Simulation summary

Within r²SCAN+rVV10, a Br atom (in Br3Hf; bonded to Hf, and to Hf of the surface; one of 2 alike) of reacted HfBr4 (split into Br3Hf (on Hf and O) and Br (on Hf)) on hydroxylated (-111) face of monoclinic-phase HfO2 bearing 2.3 terminal and 2.3 bridging OH groups per square nanometer (adsorption density 0.76 nm⁻²) (remark: other products may be lower) is found to have a bond distance R(Br–Hf) of 2.70 angstrom, an adsorbate–surface Br–Hf bond length of 2.84 angstrom and a height above the topmost non-hydrogen atom of the adsorbate-free surface of 1.1 angstrom.